When In vacancy in ScIn(BO3)2 (space group R-3) is calculated with r²SCAN with HSE06 band edges (remark: further charges may be stable), the unpaired electrons (charge +1) is 2, the unpaired electrons (charge -2) is 1 and the unpaired electrons (charge -3) is 0.00.
When Se on P's site in MnP4 (space group Cc) (site 4a at 0.2 0.25 0.44) is calculated with r²SCAN with HSE06 band edges (remark: further charges may be stable), the unpaired electrons (charge -1) is 2.
We ran r²SCAN with HSE06 band edges on Ce_Li in ULi4O5 (space group I4/m) (remark: further charges may be stable) and found that its unpaired electrons (charge +1) is 2.
We ran r²SCAN with HSE06 band edges on v_In in double perovskite barium indium tantalate and found that its unpaired electrons (charge 0) is 1 and its unpaired electrons (charge -1) is 0.00.
We ran r²SCAN with HSE06 band edges on Sr_i in Sr2NO6H3 (space group P-62m) (remark: further charges may be stable) and found that its unpaired electrons (charge 0) is 2.
We ran r²SCAN with HSE06 band edges on interstitial Sc in ScVO2(SeO3)2 (space group P21/c) (remark: further charges may be stable) and found that its unpaired electrons (charge +2) is 1.
We ran r²SCAN with HSE06 band edges on Si vacancy in CaAlSiO4F (space group C2/c) and found that its unpaired electrons (charge +4) is 4.
We ran r²SCAN with HSE06 band edges on Mn_In in MoIn6O12 (space group R-3) and found that its unpaired electrons (charge +4) is 2.
When Va_O in strontium metavanadate (SrV2O6) (space group C2/m) (site 4i at 0.02 0 0.68) is calculated with r²SCAN with HSE06 band edges (remark: further charges may be stable; The perfect crystal gains by a distortion that a defect or a carrier set off in another calculation, so it is probably unstable at 0 K, and these numbers are for the undistorted form), the unpaired electrons (charge 0) is 2.
When Va_V in monoclinic lanthanum vanadate is calculated with r²SCAN with HSE06 band edges, the unpaired electrons (charge +3) is 2.
When W vacancy in Zr2WO4(PO4)2 (space group Pbcn) is calculated with r²SCAN with HSE06 band edges, the unpaired electrons (charge +2) is 2.
When W on Nb's site in DyNbO4 (space group I41/a) is calculated with r²SCAN with HSE06 band edges, the unpaired electrons (charge -1) is 2.
We ran r²SCAN with HSE06 band edges on v_In in Sn3In4O12 (space group P1) (site 1a at 0 0 0) and found that its unpaired electrons (charge +3) is 2.
We ran r²SCAN with HSE06 band edges on Mg on Cu's site in Cu3VTe3S (space group R3m) (remark: further charges may be stable) and found that its unpaired electrons (charge -1) is 2.
We ran r²SCAN with HSE06 band edges on N_Te in marcasite iron ditelluride (space group Pnnm) and found that its unpaired electrons (charge -1) is 2.
We ran r²SCAN+rVV10 with HSE06 band edges on N on S's site in rock-salt SrS (space group Fm-3m) and found that its unpaired electrons (charge +3) is 2.